First-principles data

Q: What does r²SCAN ΔSCF on HSE06 geometries give for a Si atom (bonded to 1 F at 1.61 Å, 2 O at 1.63 Å and 1 Si at 2.32 Å; bonded to the added F; 1.3 Å into the amorphous SiO2 from the interface) at a Si dangling bond (backed by two O and one Si) with added F (charge 0; 1.6 Å into the amorphous SiO2 from the interface) in a stack of SiO$_2$/Si(111) (remark: atoms' shifts narrowly missed their lab check; one small model of the interface; the frozen core made Si's shifts 12% too large in test molecules; includes this model's interface dipole)?
A: The BE(Si 2p) − mean BE(Si 2p inside defect-free Si) is 3.15 eV.

Task: estimate the r²SCAN ΔSCF on HSE06 geometries result for a Si atom (bonded to 1 O at 1.61 Å, 2 N at 1.72 to 1.87 Å and 1 C at 1.86 Å; 2.0 Å from the defect's centre; 0.7 Å into the 4H-SiC from the interface) at interstitial H (charge +1; 1.9 Å into the 4H-SiC from the interface) in a stack of nitrided SiO$_2$/4H-SiC(11$\bar{2}$0) (remark: atoms' shifts narrowly missed their lab check; one small model of the interface; the frozen core made Si's shifts 12% too large in test molecules).
Answer: Si 2p binding energy shift with respect to the average in the interior of defect-free 4H-SiC 2.38 eV